Simulation summary

compound	space group	case	functional	result
CuInSn2S4	P21/c	spin polarization neglected	r²SCAN+rVV10	average volume per atom 23 Å3/atom
AlBN2	I-42d	-	a fit to the RPA's screening (on r²SCAN's bands)	screening wave vector 1.50 Å⁻¹